Simulation summary

With HSE06, we obtain for the magnesium mercury telluride MgHg3Te4 [No. 160] a theoretical widest band gap in the vicinity of the Fermi level of 0.434 eV and a theoretical E_gap (HOMO-LUMO) of 0.434 eV.
With LDA, we obtain for a neutral Zn interstitial in KZnB3O6 [P-1] (44-atom cell) a theoretical widest band gap in the vicinity of the Fermi level of 2.545 eV and a theoretical E_gap (HOMO-LUMO) of 2.545 eV.
Calculations on KClF6 [No. 148] with GW (G₀W₀@r2SCAN) yield a theoretical widest band gap in the vicinity of the Fermi level of 6.372 eV and a theoretical E_gap (HOMO-LUMO) of 6.372 eV.
Calculations on a neutral In self-interstitial in In2AlAsSb2 [No. 119] (30-atom cell) with HSE06 yield a theoretical widest band gap in the vicinity of the Fermi level of 0.518 eV and a theoretical E_gap (HOMO-LUMO) of 0.000 eV.
With HISS, we obtain for Sb substituting for Te (6-fold site) in BaZnTe2O7 [Ama2] (1 in 8) a theoretical widest band gap in the vicinity of the Fermi level of 2.902 eV, a theoretical E_gap (HOMO-LUMO) of 2.082 eV, a total magnetization of the cell of 1 μB and a largest local spin magnetic moment μ_spin of 0.456 μB.
Calculations on In4Al3P4As3 [No. 1] with LDA yield a theoretical widest band gap in the vicinity of the Fermi level of 0.966 eV and a theoretical E_gap (HOMO-LUMO) of 0.966 eV.
Calculations on a neutral Se-site vacancy (site 3 of 3) in Ga8Te4Se3S [No. 1] (32-atom cell) with rVV10 yield a theoretical widest band gap in the vicinity of the Fermi level of 0.326 eV and a theoretical E_gap (HOMO-LUMO) of 0.326 eV.
With r2SCAN+rVV10, we obtain for In2Ga2P3As [No. 8] a theoretical widest band gap in the vicinity of the Fermi level of 0.902 eV and a theoretical E_gap (HOMO-LUMO) of 0.902 eV.
As measured, undoped ZnS (sphalerite, F-43m) has a band gap of 3.6 eV (at Γ). With BEEF-vdW, we obtain for Bi substituting for S in zinc-blende ZnS [F-43m] (1 in 16) a theoretical widest band gap in the vicinity of the Fermi level of 1.069 eV and a theoretical E_gap (HOMO-LUMO) of 0.000 eV.
Calculations on neutral interstitial Cu in silver gold gallium fluoride Ag2AuGaF6 [No. 12] (30-atom cell) with CAM-B3LYP yield a theoretical widest band gap in the vicinity of the Fermi level of 4.122 eV, a theoretical E_gap (HOMO-LUMO) of 4.122 eV, a total magnetization of the cell of 1 μB and a largest local spin magnetic moment μ_spin of 0.470 μB.
Calculations on Ca substituting for Mg (site 2 of 2) in Mg2SnSiAs4 [No. 82] (1 in 10) with LDA yield a theoretical widest band gap in the vicinity of the Fermi level of 0.909 eV and a theoretical E_gap (HOMO-LUMO) of 0.909 eV.
Calculations on a neutral K-site vacancy (site 1 of 2) in K3CoN6O12 [No. 202] (44-atom cell) with r2SCAN+rVV10 yield a theoretical widest band gap in the vicinity of the Fermi level of 2.633 eV and a theoretical E_gap (HOMO-LUMO) of 0.000 eV.
With HSE06, we obtain for Sn substituting for Sc (site 2 of 3) in scandium indium nitride Sc3InN4 [No. 59] (1 in 12) a theoretical widest band gap in the vicinity of the Fermi level of 1.531 eV and a theoretical E_gap (HOMO-LUMO) of 0.000 eV.
Calculations on Bi substituting for Se (site 3 of 3) in Cs2La2SSe3 [No. 156] (1 in 12) with DD-r2SCANH yield a theoretical widest band gap in the vicinity of the Fermi level of 1.435 eV, a theoretical E_gap (HOMO-LUMO) of 0.000 eV, a total magnetization of the cell of 1 μB and a largest local spin magnetic moment μ_spin of 0.371 μB.
With DD-RSH-CAM, we obtain for the strontium calcium chromium oxide SrCaCr2O8 [No. 119] a theoretical widest band gap in the vicinity of the Fermi level of 6.025 eV and a theoretical E_gap (HOMO-LUMO) of 6.025 eV.
Calculations on the lead zirconium titanium oxide Pb2ZrTiO6 [No. 8] with r²SCAN yield a theoretical widest band gap in the vicinity of the Fermi level of 3.203 eV and a theoretical E_gap (HOMO-LUMO) of 3.203 eV.